| Formula | Space group | Method | Remark | Magnetic moment [Bohr magnetons per atom] | experiment |
|---|---|---|---|---|---|
| tetragonal MnGa<sub>2</sub>O<sub>4</sub> | No. 91 | r2SCAN+U | - | 0.0 | - |
| Hf2GaAs3 | P-4m2 | r2SCAN+rVV10 | - | 0.0 | - |
| cubic GdAl<sub>2</sub> | No. 227 | r2SCAN | - | 2.5 | saturation moment per atom = 2.37 μB (printed per Gd atom) |
| monoclinic AgTi<sub>6</sub>V<sub>3</sub>NS<sub>17</sub> | No. 8 | r2SCAN | the magnetic order is undecided | 0.1 | - |
| tetragonal HfTe | No. 129 | r2SCAN+D4 | - | 0.0 | - |
| Na3VSe4 | P21/c | r2SCAN+rVV10 | - | 0.0 | - |
| tetragonal AcAg<sub>2</sub>Cd<sub>8</sub>Tl | No. 141 | r2SCAN | - | 0.0 | - |
| ScZr2CN2 | P-3m1 | r2SCAN | - | 0.0 | - |
| Ta2NbC3 | I4/mmm | r2SCAN | - | 0.0 | - |
| hexagonal NaLi<sub>9</sub>Pt<sub>7</sub>As<sub>4</sub> | No. 174 | r2SCAN+rVV10 | - | 0.0 | - |
| cubic BeWO<sub>4</sub> | No. 216 | r2SCAN | - | 0.0 | - |
| tetragonal CsYTe<sub>4</sub> | No. 140 | r2SCAN+rVV10 | - | 0.0 | - |
| monoclinic CsRu<sub>3</sub>O<sub>6</sub> | No. 11 | r2SCAN | the magnetic order is undecided | 0.0 | - |
| Li2FeAlO4 | Pc | r2SCAN+U | - | 0.0 | - |
| triclinic Tl<sub>2</sub>Hf<sub>2</sub>O<sub>5</sub> | No. 2 | r2SCAN | - | 0.0 | - |
| rhombohedral CrSn<sub>3</sub>Ge<sub>3</sub>Te<sub>7</sub> | No. 146 | r2SCAN | - | 0.3 | - |